Calculated properties

Y12In3Al (P4/mmm), Tl atom occupying an In lattice site (TlIn) (site 2 of 2), 1 in every 6 substituted | TM (remark: doubtful: it includes the strain energy of another functional's geometry) | substitution energy E_sub: 0.4 eV
Ba2PbF6 (Immm), (001) surface, 6.4 Å film | HSE | average nearest-neighbor distance ⟨dNN⟩: 2.578 Å | extent of the slab's atomic coordinates along the surface normal: 4.069 Å | shortest interatomic distance: 2.567 Å
Sr3SeTe2 (001) (Immm), 13.8-Å-thick slab | HSE | average nearest-neighbor distance ⟨dNN⟩: 3.186 Å | extent of the slab's atomic coordinates along the surface normal: 11.80 Å | shortest interatomic distance: 3.042 Å
CoCuIn3 (11-20) (P3m1), 8.8-Å-thick slab | HSE (remark: doubtful: it includes the strain energy of another functional's geometry) | surface energy γ: 1.0 J m-2